CsCl-type RuAl, neutral missing Ru atom, 32-atom supercell, Ru-rich conditions / DFT (r2SCAN) / E_f 1.73 eV
ordered InAs0.25P0.75 in P-43m, cubic, neutral missing P atom, vs. pure elements, 32 atoms/cell / PET-OMat-S+D3(BJ) (machine-learned potential) / E_f 2.14 eV
PdPb2 (1 0 1) in I4/mcm, tetragonal, 9.1 Å thick / DFT (PBE) / average nearest-neighbor distance ⟨d_NN⟩ 2.880 Å / film thickness (nucleus to nucleus) 7.322 Å / smallest interatomic separation 2.794 Å
Hf2ZrC3 in Immm, orthorhombic, substitutional N on the C site (site 2 of 2), 1-in-15 replacement / PET-OMat-S (machine-learned potential) / energy of substitution -2.31 eV
Ni3S2 in R32 / DFT (PBEsol) / density of electronic states g(E) within roughly 0.2 eV on either side of the Fermi level 0.386 states/eV per atom
3R-AgGaO2 (11-20), 9.0 Å thick / DFT-LDA / electron affinity χ 5.03 eV
alpha-cristobalite SiO2 in P41212, (001) surface, 7.0 Å film / HSE06@PBE / calculated E_g 5.50 eV [measured: bulk SiO2 (amorphous, fused silica): band gap = 9.0 eV (298 K)]
Ga-jadeite (NaGaSi2O6), substitutional Cd on the Ga site, 1-in-4 replacement / DFT (PBE) (remark: doubtful: a missing or small moment may come from starting with too little spin, or none) / total spin moment per cell 0.000 μB / largest single-site spin moment (m_max) 0.000 μB
ordered Hf0.5ZrTi0.5N (0 1 0) in Amm2, orthorhombic, 11.5 Å thick / vdW-DF-C09 / work function φ 2.75 eV
Heusler Ni2MnSn / DFT (PBE) / density of electronic states g(E) within roughly 0.4 eV on either side of the Fermi level 0.661 states/eV per atom / spin polarisation near the Fermi level -29.35 % / largest single-site spin moment (m_max) 3.586 μB
VMoPt4 in C2/m, monoclinic / MACE-MPA-0 (machine-learned potential) / V/N 15.1 Å3/atom
LuTlAsCl in R3m, rhombohedral, 2D sheet, thickness of 2 layers / DFT-LDA (remark: doubtful) / E_vac − E_VBM 5.25 eV
ordered ZnS0.75Se0.25 (11-20) in P3m1, trigonal, 7.7 Å thick / revPBE / E_vac − E_VBM 6.00 eV
CoCu in P-6m2, (11-20) surface, 6.1 Å film / DFT-LDA / work function φ 4.65 eV
Ga3Sn in Cm / DFT (PBE) / softest optical mode frequency at q = 0 (negative if unstable) 47.97 1/cm
Li2TaNbO6 in R3 / DFT (PBEsol) / V/N 10.5 Å3/atom
ordered Hf0.5Zr0.5O2 (1 0 0) in Pmmn, orthorhombic, 3.6 Å thick / DFT (r2SCAN) (remark: doubtful: it includes the strain energy of another functional's geometry) / specific surface energy 1.09 J m-2
SbVSe4 in P2/m, monoclinic, 2D sheet, thickness of 2 layers / PBE+D3(BJ) / average nearest-neighbor distance ⟨d_NN⟩ 2.517 Å / thickness between the outermost atoms 8.817 Å / average interlayer spacing 5.690 Å
β-Si3N4 (0001), 4.4 Å thick / HSE06@PBE / electron affinity χ 4.08 eV [measured: Si3N4 (amorphous): electron affinity = 2.1 eV]
GeSb2Te4 in R3m, sheet, 1 layer / DFT-LDA (remark: doubtful: it includes the strain energy of another functional's geometry) / formation energy per atom -0.04 eV per atom
NbSe2, neutral Nb-on-Se antisite defect in a sheet, 36-site supercell / DFT (PBEsol) / calculated HOMO-LUMO energy gap ΔE_HL 0.000 eV
wurtzite ZnS in P63mc, (10-10) surface, 6.6 Å film / DFT-LDA / calculated direct band gap 2.286 eV [measured: bulk ZnS (2H, P63mc): band gap = 3.91 eV (2 K, gap at Gamma)]
Sn2CSi5 in Cm, monoclinic / hybrid DFT (HSE06) (remark: doubtful: the step to a band edge, which was taken from another method's bands, may not hold here) / calculated E_g 0.00 eV
TiPtSi (0 1 0) in Pnma, orthorhombic, 5.7 Å thick / HSEsol / calculated E_g 0.00 eV
MnBi2S2Te2 in R3m, rhombohedral, 2D sheet, layer number N = 1 / rev-vdW-DF2 / largest single-site spin moment (m_max) 4.203 μB
ordered Cd0.5Zn0.5Se (11-20) in R3m, rhombohedral, 16.8 Å thick / DFT-LDA / E_vac − E_VBM 5.72 eV
ordered AlTa0.75Nb0.25O4 in Immm, orthorhombic / mBJ / CBM effective mass 1.42 mₑ
NaAg2SbS4 (1 0 0) in I-42m, tetragonal, 12.1 Å thick / DFT-LDA / electron affinity χ 4.65 eV
ordered BeSe0.75S0.25 in P-43m, cubic / DFT (PBE) / formation energy per atom -0.86 eV per atom
LiLaVO4 (1 0 0) in P4/nmm, tetragonal, 5.7 Å thick / DFT (PBE) (remark: doubtful: differences from other cells or methods may come from unequal k-meshes, smearings or other settings) / spin polarisation near the Fermi level 64.97 %
VN in P6_3/mmc, hexagonal / DFT (PBE) / lattice parameter along the a axis 2.751 Å / unit cell dimension c 10.59 Å / crystallographic density D_x 6.215 g/cm³ / average nearest-neighbor distance ⟨d_NN⟩ 2.064 Å / smallest interatomic separation 2.060 Å [measured: VN (rock-salt (B1), Fm-3m): density = 6.13 g/cm³ (theoretical density from lattice constant)]
Li2ScBiS4 (0 1 0) in C2/m, monoclinic, 3.8 Å thick / PET-OMat-S+D3(BJ) (machine-learned potential) / specific surface energy 0.66 J m-2